Simulation summary

DD-PBE0 predicts that the F_O defect in a-Ga-Zn-O (Ga/Zn = 5/1) (Ga–O bond distances of 1.83, 1.84 and 1.92 Å at this oxygen site before the defect is introduced) (remark: a learned potential made the glass; not checked against measurements; one site in one model; the ion has left its site, so it's more like an interstitial near a neutral vacancy) has a transition level below conduction band (+1/-1) of 0.76 eV.

r2SCAN meta-GGA predicts that the N_O defect in a-In-Ga-O (In/Ga = 2/1) (at the oxygen site bound to gallium at 1.92 and 1.93 Å and to indium at 2.12 and 2.17 Å prior to defect formation) (remark: a learned potential made the glass; not checked against measurements, and a related check on crystals missed; the RPA puts such levels lower in energy; one site in one model) has a transition level below conduction band (+1/-1) of 0.87 eV.